DFT results

r2SCAN gives V_Ca^{0} in CaY3Ag4 (P4/mmm) (32 atoms per supercell) a mean outward displacement of first-shell atoms from the defect site of 0.086 angstrom and a displacement d_max of the most displaced host atom of 0.143 angstrom.

PET-OMAD-S (machine-learned potential) predicts that V3Al (Fm-3m) has a mean atomic volume of 13.4 Å³ per atom.

r2SCAN gives LiZn2GaSe4 (I-42m) a lattice parameter along the a axis of 5.738 angstrom and a unit cell dimension c of 11.14 angstrom.

r2SCAN gives Mg2Pd3Zn (P4/mmm) a formation energy of -0.68 eV/atom.

PBEsol gives Fe3PtNi2 (P4/mmm) (remark: without LO-TO splitting) a top zone-centre optical mode of 289 1/cm.

HSE06 predicts that Cs2CdAsH (P21/m) has a calculated lowest direct band-gap energy E_dir of 2.157 eV.

r2SCAN gives SrNiSnSi (Pm) an average DOS within approximately ±0.4 eV of the Fermi level of 0.454 states/eV per atom and a ΔH_mix relative to SrNiSi2 (Cmcm) and SrNiSn2 (Cmcm) of 54.04 meV/atom.

PBEsol predicts that Nb2Mo3 (P4/mmm) has a minimum optical phonon frequency ω_min at the Γ point (imaginary modes negative) of 55.76 1/cm.

r2SCAN predicts that TiNb2Ge (Cmcm) has an average bond length from Nb to its 11 closest atoms of 2.859 angstrom.

PBEsol gives LaYSi2 (Amm2) a formation energy of -0.81 eV/atom.

HSE06 gives inverse trirutile Cr2WO6(100) surface (P42/mnm) (thickness t = 9.1 Å) (remark: not the ground state) an IP of 7.17 eV.

PBEsol+SOC predicts that ZrMnGe (Pnma) has a calculated VBM–CBM gap of 0.00 eV.

PBEsol gives Ge_Ru^{0} in LaNiRuGe2 (I-4m2) (25 atoms per supercell) an average DOS within approximately ±0.4 eV of the Fermi level of 0.582 states/eV per atom.

HSE06 gives Ru2Co2NiAl5(11-20) surface (R-3m) (thickness t = 6.1 Å) (remark: doubtful: it includes the strain energy of another functional's geometry) a surface formation energy of 2.49 J/m².

HISS gives Sc_i^{0} in Sc2Se (P-3m1) (27 atoms per supercell) (remark: doubtful: a label or description may not fit the structure that was computed) an average DOS within approximately ±0.4 eV of the Fermi level of 0.622 states/eV per atom.

LDA+U gives Se_O in CaCu3Sn4O12 (Im-3) (1-in-24 replacement) a total magnetization of the cell of 6 Bohr magnetons and a maximum spin magnetic moment on a single atom of 0.637 Bohr magnetons.

HSE12s predicts that F_i^{0} in Rb2TcF6 (P-3m1) (27 atoms per supercell) (remark: doubtful: the average over energy may be far from the value at the Fermi level itself, and can even change the other way) has an average DOS within approximately ±0.4 eV of the Fermi level of 0.296 states/eV per atom.

r2SCAN gives Sc4ZrRh(110) surface (C2/m) (thickness t = 12.6 Å) an average DOS within approximately ±0.2 eV of the Fermi level of 1.054 states/eV per atom.

AM05 gives a neutral C interstitial in BaMgIn3 (I4mm) (25-atom cell, from the pure elements) (remark: doubtful: it includes the strain energy of another functional's geometry) a ΔEf of 2.93 eV.

r2SCAN predicts that Li_i^{0} in fluorite PuO2 (24 atoms per supercell) (remark: doubtful: the cells may be in different spin or electronic states, so their differences needn't come from the stated change) has an average DOS within approximately ±0.4 eV of the Fermi level of 0.443 states/eV per atom.

r2SCAN gives the (001) surface of TiTa5W6 (Immm) (13.6 Å film) a surface formation energy of 3.03 J/m².

r2SCAN+SOC gives Mg_Ba^{0} (13-fold site) in Ba4MgIn (P4/mmm) (24 atoms per supercell) an average DOS within approximately ±0.4 eV of the Fermi level of 0.967 states/eV per atom.

MACE-MPA-0 (machine-learned potential) predicts that Pb3SSe2 (C2/m) has a Voigt–Reuss–Hill shear modulus of 22.41 GPa, a Young's modulus (Voigt–Reuss–Hill average) of 57.70 GPa, a Poisson's ratio (Hill) of 0.287, a polycrystalline P-wave velocity of 3.126 km s⁻¹, a transverse wave speed cT in a polycrystalline solid of 1.708 km s⁻¹ and a Debye temperature from elastic wave velocities of 184.1 K.

mBEEF predicts that Ta3Mo(100) surface (P21/m) (thickness t = 10.6 Å) has an average DOS within approximately ±0.2 eV of the Fermi level of 1.026 states/eV per atom.

PET-OMAD-S (machine-learned potential) gives Zr2V3Al (R-3m) a Voigt–Reuss–Hill shear modulus of 36.07 GPa, a Young's modulus (Voigt–Reuss–Hill average) of 98.68 GPa, a stiffness matrix element C11 of 170.3 GPa, a stiffness matrix element C12 of 126.1 GPa, a stiffness matrix element C13 of 81.00 GPa and a stiffness matrix element C33 of 204.7 GPa.

AM05 gives Cu3Si2 (R-3m) (remark: doubtful: it includes the strain energy of another functional's geometry) a formation energy of 0.00 eV/atom.

r2SCAN gives Ag_Ru in LaYRuPd (F-43m) (1-in-8 replacement) (remark: doubtful) a substitution energy E_sub of -0.26 eV.

HSEsol gives Ag2HgSiS3Te(010) surface (Cm) (thickness t = 11.9 Å) an IP of 6.29 eV.

r2SCAN predicts that Ta7NbC8 (P2/m) has an average DOS within approximately ±0.4 eV of the Fermi level of 0.296 states/eV per atom.

LDA gives MgSc2Sn (P4/mmm) an average DOS within approximately ±0.4 eV of the Fermi level of 0.954 states/eV per atom.

PBEsol gives TaNi(001) surface (P4/nmm) (thickness t = 11.5 Å) a surface formation energy of 3.51 J/m².

LDA gives Mn2Ag2AsS6(110) surface (C2/m) (thickness t = 15.2 Å) (remark: not the ground state) an average DOS within approximately ±0.2 eV of the Fermi level of 0.387 states/eV per atom, a spin polarisation in the vicinity of the Fermi level of 0.40 % and a maximum spin magnetic moment on a single atom of 3.548 Bohr magnetons.